Si impurity in the Ge(001) surface at Cl chemical potential Δμ = −0.05 eV by VASP (PBE) => surface-clearing potential -0.716 eV, surface stress (mean) -0.123 N/m, margin to a phase boundary 0.60 eV, segregation energy ΔE_seg -0.320 eV
P in Si(001) (strain −1%, Δμ_As = 0 eV) by r²SCAN => surface-clearing potential -0.975 eV, surface stress (mean) 1.85 N/m, margin to a phase boundary 0.97 eV, segregation energy ΔE_seg -0.330 eV